First-principles data

Task: estimate the HSE06 result for wurtzite ZnO with Sn on 4.17% of the cation sites and compensating vacancies on 4.17% of the cation sites (stress-free, one quasi-random Zn44Sn2O48 cell) (remark: not checked against measurements).
Answer: basal-plane static dielectric constant at fixed strain 8.44 and c-axis static dielectric constant, strain-clamped 10.04

Q: What does binary-encounter-Bethe (BEB) theory on Hartree-Fock orbitals with an ωB97M-V threshold give for gaseous W(O)Me2 (name: dimethyloxotungsten) (remark: not checked against measurements; Hartree-Fock's electronic state may differ from DFT's; a ground state's spin is unsure)?
A: The total electron ionization (EI) cross-section maximum is 12.2 Å² and the electron energy at the peak of the ionisation cross section is 76 eV.

Q: What does DD-r2SCAN give for the (v_{O} + N_{O}) complex in cubic indium sesquioxide (lowest formation energy configuration for each q) (remark: not checked against measurements)?
A: The charge-state +1 relaxation volume, Fermi level pinned to the valence band edge is 4.1 Å^3, the relaxation volume ΔV_rel of the +1 charge state, Fermi energy at the conduction band edge is 9.8 Å^3, the lower bound over defect orientations of the formation energy change per unit tensile biaxial strain in the (001) plane, charge +1, Fermi level at VBM is -74 meV/%, the (dE_f/dε_∥)_max over orientations, (001) biaxial strain, tension positive, q = +1, E_F = E_VBM is -23 meV/%, the rate of change of the formation energy with uniaxial-stress tensile strain along [110], q = +1, Fermi energy at the valence band edge, lowest value over orientations is -45 meV/% and the formation energy change per unit tensile strain under [110] uniaxial stress, highest value over orientations, q = +1, E_F at the valence band maximum is 2 meV/%.

Q: What does HSE06 (relaxed in HSE06) give for one added water molecule (whole or as two hydroxyls) in amorphous In-Ga-Zn oxide (In:Ga:Zn = 1:1:4) (at a site beside a void where it rests at charge 0 as two hydroxyls, with O bonded to Zn at 2.06 Å, Zn at 2.14 Å, In at 2.20 Å, and O bonded to Zn at 2.06 Å, In at 2.20 Å) (remark: a learned potential made the glass; not checked against measurements, and a related check on crystals missed; one site in one model)?
A: The E_2OH − E_molecule is -1.91 eV.